First-principles data

ordered Cd₁.₅Mg₀.₅SnO₄ (Pm, #6) by GGA-PBE -> electron effective mass m* 0.18 mₑ
boron nitride, 2D form, +2% biaxial strain in its plane by GGA-PBEsol -> VBM depth below vacuum 5.97 eV
titanium molybdenum nitride TiMoN₂ (P3̄m1, #164) by PET-OMat-S (machine-learned potential) -> lowest optical-branch frequency at the BZ center (negative for an imaginary mode) 192.0 cm⁻¹
bismuth aluminum oxide BiAlO₃ (R3m, #160), -2.4% biaxial strain in the (0001) plane by GGA-PBEsol -> calculated E_g^dir 2.719 eV
GeN₂OSi (Cm, #8), -1% uniaxial strain along [100] by GGA-PBE -> energy difference ΔE with respect to the unstrained lattice 0.860 meV/atom, uniaxial tensile stress (negative in compression) -1.860 GPa
potassium metaarsenate (Fd3̄m, #227) by GGA-PBE -> unit cell dimension a 10.08 Å, crystal density 4.201 g cm⁻³, mean NN distance 2.041 Å, shortest As–neighbor distance in the first coordination shell 1.915 Å, first-shell As bond distance (max.) 1.915 Å
aluminum molybdenum oxide Al₂MoO₆ (P3̄1m, #162) by WC (remark: doubtful: it includes the strain energy of another functional's geometry) -> formation energy per atom -2.54 eV per atom
ordered Mg₀.₅Zn₀.₅O (Pmn2₁, #31) by WC -> formation energy per atom -2.14 eV per atom